Simulation summary

[RPBE] MgPtIn (11-21) surface (P-62m, no. 189) (remark: on the PtIn side of (11−21), nearest to Pt): dissociative adsorption barrier of gas-phase H2 (RPBE) = 0.26 eV, ETS for H2 dissociation in RPBE = 0.26 eV, RPBE dissociative adsorption energy of H2 (adjacent fragments) = 0.04 eV
[r²SCAN] Cs4NaGdO4 (P21212, no. 18): enthalpy of formation = -1.81 eV/atom